Computed values

* trigonal HfTa₃C₂As₂(112̄0) [P3m1], 8.3 Å thick layer: r2SCAN+SOC (remark: doubtful: it includes the strain energy of another functional's geometry) surface energy γ 2.42 J/m²
* VO2 [P-1], (010) surface, 15.0 Å film: HSE06 hybrid DFT (remark: doubtful: it includes the strain energy of another functional's geometry) surface energy γ 0.47 J/m²
* LaZnSi [I41md], (110) surface, 7.5 Å film: r2SCAN+SOC (remark: doubtful: it includes the strain energy of another functional's geometry) surface energy γ 1.17 J/m²
* Rh4InSe8 [F-43m], (001) surface, 5.3 Å film: DFT (PBEsol) surface energy γ 0.41 J/m²
* monoclinic TaWMo₃(010) [Cm], 6.7 Å thick layer: DFT (PBEsol) surface energy γ 3.29 J/m²
* tetragonal RhPdBi₄(101) [P4/mmm], 11.6 Å thick layer: PET-MAD-S 1.6 (machine-learned potential) surface energy γ 0.50 J/m²
* tetragonal ordered In₀.₄Ga₀.₆P(100) [I4̄m2], 4.0 Å thick layer: r2SCAN meta-GGA surface energy γ 0.64 J/m²
* MgHgO2 [C2/c], (001) surface, 5.3 Å film: DFT-LDA (remark: doubtful: it includes the strain energy of another functional's geometry) surface energy γ 0.49 J/m²